Simulation summary

With HSE06 hybrid DFT, we obtain for the W_{C} defect in cubic diamond (carbon) (charge +1, spin 1/2, about D2d symmetry, nucleus: C with 4 C at 1.52 to 1.55 Å, 3.94 Å from the atom with the most spin, mean of 8 alike) a principal ¹³C hyperfine value (smallest in size) of 1.54 MHz, a principal ¹³C hyperfine value (middle in size) of 1.60 MHz, a principal ¹³C hyperfine value (largest in size) of 3.21 MHz and a core-polarization part of the isotropic ¹³C hyperfine coupling of -0.24 MHz.